Calculated properties

* Nb(110) with 3.3 Br per nm² on its terrace, etch step *NbBr2 + *Br → NbBr3(g) (the Nb is an adatom, and takes Br from the terrace), 1.23 nm² cell: r2SCAN+rVV10 interatomic Nb-Br distance in the activated complex (bond made by the reaction) 3.62 Å, r‡(Nb-Br), shorter of two cleaved bonds 2.64 Å, Nb-Br distance at the transition state, a bond that the reaction breaks, longer of two 3.82 Å, ν_imag of the transition state (lower bound) 55 cm-1